compound  symmetry  case  theory  remark  result
TaWSSe3  P-3m1  neutral W-on-Ta antisite, 36-atom cell, from the pure elements  r2SCAN+rVV10  -  E_form 0.84 eV
Ni3PdSe6  R3, no. 146  neutral nickel vacancy (VNi) (site 2 of 3), 30-atom supercell, elemental reference states  SevenNet-0 (machine-learned potential)  -  E_form 1.12 eV
Al5NiPt3  P3m1, no. 156  -  MS-B86bl  -  density of states within about 0.2 eV of the Fermi energy 0.484 states/eV per atom
InNi2Y(11-20) surface  R-3m, no. 166  4.4 Å thick film  r2SCAN meta-GGA  -  ⟨d_NN⟩ 2.521 Å; distance between the top and bottom atomic planes of the slab 2.735 Å; minimum atomic pair distance r_min 2.449 Å
perovskite VYO3  Pnma, no. 62  -  PBEsol+DMFT  -  highest long-lived on-site d-electron moment in the paramagnetic (PM) phase 1.916 Bohr magnetons; largest instantaneous d-electron local moment 2.136 Bohr magnetons
L12 Al3Dy(111) surface  -  4.9 Å thick film  DFT (PBEsol)  -  surface energy per unit area 1.38 J/m2
LaAuAs  P3m1  (11-20) surface, 4.4 Å film  r2SCAN meta-GGA  doubtful  density of states within about 0.2 eV of the Fermi energy 0.640 states/eV per atom
Co7Ge2Si2  P3m1, no. 156  neutral cobalt vacancy (VCo) (site 2 of 7), 33-atom supercell, elemental reference states  DFT (PBEsol)  -  E_form 0.86 eV
CaSr3S2Cl4  Pm, no. 6  -  HSE06+D3(BJ)  doubtful  effective mass of electrons 0.67 mₑ
Ti6Sn2O  P-3m1  neutral Ti vacancy, 27-atom cell, from the pure elements  DFT (PBEsol)  -  E_form 1.62 eV
InSc4S2  Cmcm, no. 63  neutral scandium vacancy (VSc) (10-fold site), 28-atom supercell  HISS  -  density of states within about 0.4 eV of the Fermi energy 0.483 states/eV per atom
wurtzite cadmium monoxide(11-20) surface  -  14.5 Å thick film  MS-PBEl  -  electron affinity χ 5.00 eV
Al3Ga4As7  R3, no. 146  neutral gallium vacancy (VGa) (site 1 of 2), 56-atom supercell  v2-sregTM  -  calculated widest DOS gap near the Fermi level E_F 1.398 eV; calculated HOMO-LUMO gap 0.000 eV
As4S3Te3  -  selenium atom occupying a tellurium lattice site (SeTe) (6-fold site) in a sheet, site fraction 1/6  HSE06@PBE  doubtful  ionisation energy 6.09 eV
tellurium(IV) bromide  C2/c, no. 15  neutral bromine vacancy (VBr) (1-fold site), 30-atom supercell  r2SCAN+rVV10  -  total spin magnetic moment of the cell 1 Bohr magnetons; largest single-site spin moment (m_max) 0.359 Bohr magnetons
Co9ThSi2  I4_1/amd, no. 141  -  r2SCAN meta-GGA  -  density of states within about 0.4 eV of the Fermi energy 1.011 states/eV per atom; spin polarization near the Fermi level -51.39 %; largest single-site spin moment (m_max) 1.499 Bohr magnetons
Ca2IrNiO6  C2/m  Pt substituting for Ir, 1 in 4  r2SCAN meta-GGA  doubtful  calculated HOMO-LUMO gap 0.000 eV
CuAsSe  Pnma, no. 62  -  HSE06 hybrid DFT  doubtful: it includes the strain energy of another functional's geometry  formation enthalpy -0.22 eV atom⁻¹
HgCs2F4(001) surface  I4/mmm, no. 139  14.2 Å thick film  WC  -  ionisation energy 4.84 eV
Co5Cr  C2/m, no. 12  -  MACE-MPA-0 (machine-learned potential)  -  formation enthalpy 0.06 eV atom⁻¹
Sc3Te4(001) surface  C2/m, no. 12  12.6 Å thick film  vdW-DF2  -  calculated E_gap 0.00 eV
OsSrO3(001) surface  C2/m, no. 12  12.3 Å thick film  DFT-LDA  -  ionisation energy 4.10 eV
Zr3HfC4  R-3m, no. 166  phosphorus atom occupying a carbon lattice site (PC) (next to 6 Zr), site fraction 1/16  rev-vdW-DF2  -  density of states within about 0.4 eV of the Fermi energy 0.167 states/eV per atom
NiTeS2  R-3m, no. 166  -  DFT (PBEsol)  -  elastic tensor component C44 -0.32 GPa